{"formula": "orthorhombic WFeO4Cl", "sg": "Pmmn, orthorhombic", "case": "90° spin-spiral state", "xc": "rev-vdW-DF2", "largest spin moment on one atom [μB]": 3.886, "energy relative to the parallel start [meV per Fe atom]": -17.54}
{"formula": "tetragonal cerium fluorosulfide (CeSF)", "sg": "P4/nmm, tetragonal", "case": "+1.5% equibiaxial strain in (001)", "xc": "HSE06", "largest spin moment on one atom [μB]": 0.976}
{"formula": "rhombohedral GaIrRuCr", "sg": "R3m, rhombohedral", "case": "-1% [1-100] uniaxial strain", "xc": "PBEsol", "remark": "doubtful: the result may have an error that comes from the set-up or the analysis", "largest spin moment on one atom [μB]": 2.160}
{"formula": "rhombohedral Co4CdMg2O7", "sg": "R3m, rhombohedral", "xc": "r2SCAN", "largest spin moment on one atom [μB]": 2.630}
{"formula": "cubic iron (Fe)", "sg": "Fm-3m, cubic", "xc": "PBEsol", "remark": "doubtful", "largest spin moment on one atom [μB]": 0.414, "lab value": "Fe (γ (fcc)): ordered moment = 0.7 μB (for Fe, precipitates in fcc copper, 1.5-4.6 K, neutron diffraction)"}
{"formula": "Au2CoGeS4", "sg": "Pmn21", "case": "spins ferromagnetic", "xc": "SCAN+rVV10", "largest spin moment on one atom [μB]": 2.375}
{"formula": "C10H24Cu2N4O8", "sg": "P-1", "case": "at 8 GPa", "xc": "r2SCAN+D3(BJ)+SOC", "remark": "not the ground state", "largest spin moment on one atom [μB]": 0.616, "largest orbital moment on one atom, in size [μB]": 0.042}
{"formula": "triclinic VMnLi4As3O12", "sg": "P1, triclinic", "xc": "PBEsol+U", "largest spin moment on one atom [μB]": 4.611}
{"formula": "orthorhombic SnEu2SeTe2", "sg": "Imm2, orthorhombic", "xc": "r2SCAN", "largest spin moment on one atom [μB]": 6.560}
{"formula": "tetragonal MnNa3O4", "sg": "I-42m, tetragonal", "xc": "PBEsol", "largest spin moment on one atom [μB]": 1.609}
{"formula": "cubic cesium hexachlororhenate (Cs2ReCl6)", "sg": "Fm-3m, cubic", "xc": "LDA", "largest spin moment on one atom [μB]": 1.669}
{"formula": "trigonal AgRuF6", "sg": "P-31c, trigonal", "xc": "HSE06", "largest spin moment on one atom [μB]": 1.899}